First-principles data

[r²SCAN+SOC] Hf2ZnN in R-3m (remark: doubtful: it includes the strain energy of another functional's geometry): E_f = -1.05 eV/atom
[r²SCAN+SOC] Sn4Ti5 in P6_3/mcm: DOS within ~0.4 eV of EF = 0.714 states/eV per atom
[GGA-PBEsol] Hf4BC3 in Pm-3m, neutral C interstitial, 32-atom cell: DOS within ~0.4 eV of EF = 0.214 states/eV per atom
[r²SCAN] AlFe3Ni4 in I4/mmm: magnetization M = 1.38 μ_B/atom
[r²SCAN] ilmenite-type CuO3V in R-3, indium incorporated on the copper sublattice (In_Cu), site fraction 1/8: total spin moment per cell = 2 Bohr magnetons, largest atomic spin magnetic moment = 0.923 Bohr magnetons
[optB88-vdW] BaInRh2 in R-3m (remark: doubtful: it includes the strain energy of another functional's geometry): E_f = -0.23 eV/atom
[r²SCAN] Ge6SiSn in Pm, phosphorus incorporated on the silicon sublattice (P_Si), doped with 25% phosphorus: a-axis length = 7.093 Å, b lattice parameter = 4.085 Å, c-axis lattice parameter = 7.042 Å, average nearest-neighbor distance at the 4-coordinate dopant site = 2.453 Å, per-atom volume change ΔV/V0 = 0.697 %
[PET-MAD-S 1.6 (machine-learned potential)] N4NbTiZr2 in P-6m2: V/N = 11.1 Å^3/atom
[r²SCAN] Fe3RhTi4 in P4/mmm (remark: doubtful): DOS within ~0.4 eV of EF = 0.572 states/eV per atom, spin polarization P close to the Fermi level = 16.54 %, largest atomic spin magnetic moment = 1.467 Bohr magnetons
[GGA-PBEsol] Cu2Pd2Sn in C2/m: DOS within ~0.2 eV of EF = 0.387 states/eV per atom, Hill shear modulus = 32.37 GPa, aggregate Young's modulus Y (VRH) = 90.93 GPa, νH = 0.404, longitudinal sound velocity vl (polycrystalline) = 4.377 km/s, speed of sound (shear waves, polycrystal) = 1.754 km/s
[r²SCAN] TaNb3As2P2 in P1, W substituting for Nb (next to 2 As and 4 P), 1 in 9: substitution energy = 1.50 eV
[r²SCAN] In3Ga3P2Sb3As in P1: excess enthalpy over a mechanical mixture of C222 In3Ga3P2Sb4 and C222 In3Ga3P2As4 = 7.558 meV per atom
[HISS] Cl6HgMnRb2 in Fm-3m, (100)-oriented surface, 14.4 Å slab (remark: not the ground state): magnetization M = 0.50 μ_B/atom
[HISS] Ni2Sc2Zn, (010) thin film, ca. 8 Å thick, in the ordered crystal's own setting: theoretical band gap Eg = 0.00 eV
[GGA-PBEsol] InLi2Ni in F-43m, gold incorporated on the lithium sublattice (Au_Li) (next to 4 Li and 4 Ni), site fraction 1/16: DOS within ~0.4 eV of EF = 0.448 states/eV per atom
[SevenNet-0 (machine-learned potential)] Al3GaPd2Sc3 in P-6: elastic stiffness c44 = 22.21 GPa, max. Γ phonon freq. (computed cell) = 304.0 cm-1, νH = 0.398, longitudinal sound velocity vl (polycrystalline) = 4.962 km/s, speed of sound (shear waves, polycrystal) = 2.045 km/s, θD^el = 262.8 K
[HSE06] CoHfInIr in Imm2: theoretical band gap Eg = 0.00 eV
[r²SCAN+SOC] Al3Hf2Zr2 in Cmmm: DOS within ~0.4 eV of EF = 0.511 states/eV per atom
[r²SCAN] Ba2CaSr in F-43m: DOS within ~0.2 eV of EF = 1.369 states/eV per atom
[GGA-PBEsol] Pd2Sn in Pnma, Pt substituting for Sn, 1 in 8 (remark: doubtful: the average over energy may be far from the value at the Fermi level itself, and can even change the other way): DOS within ~0.4 eV of EF = 0.380 states/eV per atom
[r²SCAN] GeNiPd in P4/nmm: DOS within ~0.4 eV of EF = 0.209 states/eV per atom
[GGA-PBEsol] Ag3LiO6Ru2 in C2/m, niobium incorporated on the ruthenium sublattice (Nb_Ru), site fraction 1/6: spin polarization P close to the Fermi level = -53.17 %
[HSE06] As3TaW in C2/m, (100)-oriented surface, 5.5 Å slab: DOS within ~0.2 eV of EF = 0.539 states/eV per atom
[PET-MAD-S 1.6 (machine-learned potential)] Pt2AgZn2 in P4/mbm: elastic stiffness c11 = 152.9 GPa, elastic stiffness c12 = 158.4 GPa, elastic stiffness c13 = 100.5 GPa, elastic stiffness c33 = 239.7 GPa, elastic stiffness c44 = 51.84 GPa